Calculated properties

| Formula | Symmetry | Case | Functional | Remark | Result | experiment |
|---|---|---|---|---|---|---|
| VW₃ | Immm, no. 71 | - | DFT (LDA) | - | N(E) within ~0.4 eV of EF 0.468 states/eV per atom | - |
| KDyO₂ | R3̄m, no. 166 | - | PBEsol+SOC | - | maximum atom-resolved spin moment 4.729 Bohr magnetons; largest single-atom μ_orb (magnitude) 2.508 Bohr magnetons | - |
| YSn | Cmcm, no. 63 | - | DFT (PBEsol) | - | N(E) within ~0.4 eV of EF 0.552 states/eV per atom | - |
| rock-salt HgS | Fm-3m | - | N12-SX | - | calculated E_gap 0.00 eV | HgS (cinnabar (alpha), P3121): band gap 2.1 eV (direct) |
| CsScCdS₃ | Cmcm, no. 63 | - | SOGGA | - | atomic volume 25.4 Å3/atom | - |
| Cu4NiAg | Amm2 | - | EAM (force field) | - | K0 111 GPa | - |
| CrRu₂ZnGa | P4/mmm, no. 123 | SL with (m, n) = (1, 1) | mBEEF | - | net magnetization 0.29 μB per atom | - |
| ZrHfCrSe | Amm2, no. 38 | SL with (m, n) = (1, 1) | DFT (r2SCAN) | doubtful: a missing or small moment may come from starting with too little spin, or none | ΔEf -0.30 eV/atom | - |
| BaCaMg₄Sb₄ | Cmme, no. 67 | SL with (m, n) = (2, 2) | DFT (r2SCAN) | - | mean nearest-neighbour (NN) distance of calcium for a coordination number of 8 3.664 Å | - |
| Ba₂AgIrS₄ | C2/m, no. 12 | SL with (m, n) = (1, 1) | PET-MAD-S 1.6 (machine-learned potential) | - | atomic volume 25.8 Å3/atom | - |
| Ta3Al | Cmcm | - | SCAN+rVV10 | - | N(E) within ~0.4 eV of EF 0.587 states/eV per atom | - |
| ZrTiPt₂Ni₂Cd₂ | P4̄m2, no. 115 | SL with (m, n) = (2, 2) | DFT (PBEsol) | - | mass density 11.68 g/cm3; average nearest-neighbour interatomic distance 2.739 Å; lattice parameter a 4.121 Å; c-axis length 14.60 Å; mean nearest-neighbour (NN) distance of titanium for a coordination number of 12 2.781 Å; mean nearest-neighbour (NN) distance of zirconium for a coordination number of 12 2.832 Å | - |